Crystal & Case & Method & Shortest nonbonded F···Si distance between adsorbate F and surface Si [Å] & Largest-magnitude change in C-F bond length on adsorption (signed) [Å] \\
\hline
CF$_{4}$ on the α-cristobalite SiO$_{2}$(101) facet with 4.9 F atoms per nm² & coverage 0.61 per nm², intact & r2SCAN+rVV10 & 3.32 & 0.010 \\